| crystal | case | method | remark | isotropic part of the C-13 hyperfine tensor on the atom with the most spin, charge state -1 [MHz] |
|---|---|---|---|---|
| C on Si's site near the interface of nitrided SiO2 on the polar faces of 4H-SiC | C-face 4H-SiC(000-1) with nitrided SiO2, site bonded to 4 O in the amorphous SiO2, 1.9 Å from interface 2 | hybrid DFT (HSE06) | one site in one model; its rebonding leaves an atom further out short of a bond; involves a charge that breaks a bond of the interface's own; this method missed its lab check | 114.3 |